A Ga atom (bonded to 4 O; 3.78 Å from the defect) at interstitial H (charge -1; as a hydroxyl; nearest metals In at 2.4 Å, Zn at 2.5 Å, Ga at 2.6 Å, Zn at 2.9 Å and In at 3.0 Å) in InGaZnO4 in the amorphous state was studied in r2SCAN (remark: such values missed their lab check; a learned potential made the glass; the structure isn't a minimum in HSE06; it may ionize in a larger cell; metals trap two of the electrons, and in HSE06 such forms are almost never as stable as charge +1), where its quadrupole interaction constant C_Q of the ⁷¹Ga nucleus equals 7.4 MHz and its asymmetry ηQ of the quadrupole coupling tensor equals 0.63.

Ta(NMe2)5 adsorbed on α-cristobalite SiO2(101) with 4.9 Si-CH3 per nm² (0.61 intact molecules per nm²) was studied in ωB97M-V//r2SCAN+rVV10 (remark: not checked against measurements), where its adsorption energy, negative when adsorption is favourable equals -0.72 eV.